DFT results

* B2 ruthenium aluminide, point defect Zn$_{\mathrm{Ru}}$: DFT-r2SCAN (remark: not checked against measurements) one third of the trace of the isotropic elastic dipole tensor, Tr(P)/3 (positive if the defect expands the lattice) 2.3 eV
* AlCl_ads on ruthenium (0001): r2SCAN+rVV10//rev-vdW-DF2 (remark: the same calculation in rev-vdW-DF2 missed its lab check on binding energies) ΔG$_{ads}$ (harmonic approximation, 200 °C, 10 Pa) -2.41 eV, ΔG$_{ads}$ (harmonic approximation, 300 °C, 10 Pa) -2.19 eV, ΔG$_{ads}$ (harmonic approximation, 400 °C, 10 Pa) -1.96 eV
* amorphous InGaZnO4, O atom (bonded to 2 In and 2 Ga; 3.27 Å from the defect) at an O vacancy (charge 0; the missing O was bonded to 1 In, 1 Ga and 2 Zn; nearest metals Ga at 1.5 Å, Zn at 1.7 Å, In at 2.3 Å, Zn at 2.6 Å and Zn at 3.3 Å): DFT-r2SCAN (remark: such values missed their lab check; a learned potential made the glass) ¹⁷O quadrupole coupling constant (C_Q) 3.50 MHz, quadrupolar asymmetry 0.08
* reaction AlH(iPr-amd)* → AlH* + iPr-amd* on Al/Ni-terminated NiAl(110), iPr-amd: N,N'-diisopropylacetamidinate: r2SCAN+rVV10//rev-vdW-DF2 (remark: this method puts whole depositions too far uphill) reaction energy with each species adsorbed separately 1.04 eV
* platinum silicide (PtSi) [Pnma, orthorhombic], off-center F on the Si site: LAK + defect scattering theory (remark: not checked against measurements; the crystal distorts easily, so it may depend on the cell; may depend on the cell's size) direction-averaged residual resistivity per atomic percent in the dilute limit 43.7 μΩ cm per at.%
* amorphous In-Ga-Zn oxide (In:Ga:Zn = 2:1:1), O atom (bonded to 3 In and 1 Ga; 2.60 Å from the defect) at an O vacancy holding one H (charge -1; as H on metal; the missing O was bonded to 2 In and 1 Ga; nearest metals In at 1.9 Å, Ga at 2.1 Å, In at 2.3 Å, Zn at 2.7 Å and Zn at 3.2 Å): DFT-r2SCAN (remark: not checked against measurements; a learned potential made the glass; it may ionize in a larger cell; metals trap two of the electrons, and in HSE06 such forms are almost never as stable as charge +1; without the cell's charged background, about 0.2 eV higher per unit of positive charge; with the core hole its sign may differ) initial-state oxygen 1s core-electron binding energy minus its mean value in the film without defects -0.26 eV, initial-state oxygen 1s core-electron binding energy minus that of the same atom without the defect 0.03 eV
* N segregant at the Ti-terminated Ir(111)/TiN(111) coincidence interface, preferred interstitial site, one solute in every 1.02 nm², 16:13 surface cells coincident, 13.9° twist, TiN lattice strained by 0.8% and 0.8%: DFT-r2SCAN (remark: not checked against measurements; an idealized interface, with no sites tried inside the TiN) E$_{seg}$ relative to an interstitial site in bulk Ir (negative if bound) -2.58 eV
* a-In–Ga–Zn–O with cation ratio In:Ga:Zn = 1:2:1, Ga atom (bonded to 4 O; 3.20 Å from the defect) at an O vacancy (charge +2; the missing O was bonded to 1 In and 2 Ga; nearest metals Ga at 2.1 Å, In at 2.4 Å, Ga at 2.5 Å, Ga at 3.2 Å and Ga at 3.4 Å): HSE06 on r2SCAN geometries (remark: such values missed their lab check; a learned potential made the glass) quadrupole interaction constant C_Q of the ⁷¹Ga nucleus 18.9 MHz
* vapor-phase conversion of RhCl(CO)$_2$ and N$_2$O to RhOCl(CO)$_2$ and N$_2$ via oxygen transfer: transition-state theory with Eckart tunneling on ωB97M-V//ωB97X-D3(BJ) (remark: this method missed its lab check on rates; needs a change of spin, so may be far slower) log10 of the per-collision reaction probability for the singlet pathway at 100 °C in the high-pressure limit -19.3, log10 of the per-collision reaction probability for the singlet pathway at 200 °C in the high-pressure limit -16.0, log10 of the per-collision reaction probability for the singlet pathway at 300 °C in the high-pressure limit -13.9, log10 of the per-collision reaction probability for the singlet pathway at 400 °C in the high-pressure limit -12.3
* polar orthorhombic (Pca21) HfO2 with Dy on 12.5% of the cation sites and compensating vacancies on 3.12% of the O sites, stress-free, one quasi-random Hf28Dy4O62 cell, single domain, axis 1 the long one and 3 along the polarization as counted from fluorite: r2SCAN+rVV10 clamped-ion term e33^(0) 0.50 C/m2, internal-strain contribution to the piezoelectric constant e33 -1.25 C/m2, clamped-ion component C33 of the elastic tensor 433 GPa
* bond-breaking step that turns adsorbed AlCl$_2$ into adsorbed AlCl plus chlorine adatom on Al/Ir-terminated IrAl(110): harmonic transition-state theory on r2SCAN+rVV10//rev-vdW-DF2 (remark: the same calculation in rev-vdW-DF2 missed its lab check on barriers) log10 of the rate constant of the forward reaction in s⁻¹ at 200 °C 10.2, log10 of the rate constant of the forward reaction in s⁻¹ at 300 °C 10.6, log10 of the rate constant of the forward reaction in s⁻¹ at 400 °C 10.9, common logarithm of the rate constant of the back reaction in s⁻¹ per site, at 300 °C and unit coverages 10.8
* α-cristobalite SiO$_2$(101) with 4.9 OCH$_3$ per nm² and adsorbed SiH$_4$, intact molecule, surface coverage 0.61 nm^-2: ωB97M-V//r2SCAN+rVV10 (remark: not checked against measurements) adsorption energy E$_{ads}$ (negative = exothermic) -0.30 eV
* heavily aluminum-doped 3C-SiC (F-43m, doping concentration 1.5×10²¹ cm⁻³, 3.12% C-site substitution), periodic dopants in charge state q = 0, undoped lattice parameters from r2SCAN: DFT-r2SCAN (remark: not checked against measurements) average linear lattice strain if the cell were allowed to relax 0.939 %, relative change in lattice parameter per unit dopant concentration 6.21 Å3, calculated energy gap change attributable purely to doping-induced lattice strain 0.018 eV
* equilibrium in water between reactants [SbCl(OH)$_3$]⁻ + Cl⁻ + H⁺ and products [SbCl$_2$(OH)$_2$]⁻ + H$_2$O: ωB97M-V/SMD//B3LYP-D4 with 12 explicit outer waters plus a DLPNO-CCSD(T) correction found without them (remark: not checked against measurements, and ωB97M-V/SMD's mean absolute error on binding constants is 1.8 log units) log K at 25 °C 3.5
* wurtzite gallium nitride [P6$_3$mc, hexagonal], Fe$_{\mathrm{Ga}}$-Si$_{\mathrm{Ga}}$, charge +1, C1 symmetry, local vibrational mode: the 2nd highest of 7: DFT-r2SCAN (remark: may lie within the host's longitudinal optical band) Δω$_{harm}$ (²⁸Si→³⁰Si at defect Si) -6.2 1/cm
* amorphous In-Ga-Zn oxide (In:Ga:Zn = 2:1:3), Zn atom (bonded to 5 O; 2.52 Å from the defect) at interstitial H (charge -1; as a hydroxyl; nearest metals Zn at 2.5 Å, Zn at 2.5 Å, Zn at 2.6 Å, In at 2.7 Å and In at 2.7 Å): LAK on r2SCAN geometries (remark: such values missed their lab check; a learned potential made the glass; metals trap two of the electrons, and in HSE06 such forms are almost never as stable as charge +1; includes a lasting rearrangement of the glass) ⁶⁷Zn quadrupole coupling C_Q (eQV_zz/h) 14.2 MHz